DFT results

With phonons at Γ and the response to a field (r2SCAN+rVV10), we obtain for cinnabar (mercury sulfide) [P3₂21] a DC dielectric constant specified in the AMSET settings of 16.9 and an effective polar-optical-phonon (POP) energy of 18 meV.

Calculations on Cu2InBS4 [I-4] with phonons at Γ and the response to a field (r2SCAN) yield a DC dielectric constant specified in the AMSET settings of 10.3 and an effective polar-optical-phonon (POP) energy of 34 meV.

Calculations on tetragonal Ga₂TeSe₂ [I4₁md] (temperature: 900, bands: hse06, carriers: electrons, doping: 19) with phonons at Γ and the response to a field (r2SCAN+rVV10) yield a DC dielectric constant specified in the AMSET settings of 8.9 and an effective polar-optical-phonon (POP) energy of 24 meV.

Calculations on half-Heusler YNiSb with phonons at Γ and the response to a field (r2SCAN+rVV10) yield a DC dielectric constant specified in the AMSET settings of 19.5 and an effective polar-optical-phonon (POP) energy of 26 meV.

With phonons at Γ and the response to a field (r2SCAN), we obtain for schafarzikite-type MgSb₂O₄ a DC dielectric constant specified in the AMSET settings of 9.1 and an effective polar-optical-phonon (POP) energy of 51 meV.

With phonons at Γ and the response to a field (r2SCAN+rVV10), we obtain for tetragonal MgCdZn₂Te₄ [I4̄] (temperature: 300, bands: hse06, carriers: electrons, doping: 19) a DC dielectric constant specified in the AMSET settings of 9.5 and an effective polar-optical-phonon (POP) energy of 25 meV.

With phonons at Γ and the response to a field (r2SCAN), we obtain for orthorhombic KLiO [Cmce] (temperature: 300, bands: hse06, carriers: electrons, doping: 19) a DC dielectric constant specified in the AMSET settings of 9.3 and an effective polar-optical-phonon (POP) energy of 42 meV.

With phonons at Γ and the response to a field (r2SCAN+rVV10), we obtain for orthorhombic BiInTe [Pnma] (temperature: 300, bands: hse06, carriers: holes, doping: 19) a DC dielectric constant specified in the AMSET settings of 18.3 and an effective polar-optical-phonon (POP) energy of 17 meV.

Calculations on Cd5SeS4 [R3m] with phonons at Γ and the response to a field (r2SCAN) yield a DC dielectric constant specified in the AMSET settings of 9.3 and an effective polar-optical-phonon (POP) energy of 34 meV.

Calculations on chalcopyrite cadmium tin phosphide [I4̄2d] with phonons at Γ and the response to a field (r2SCAN) yield a DC dielectric constant specified in the AMSET settings of 13.5 and an effective polar-optical-phonon (POP) energy of 38 meV.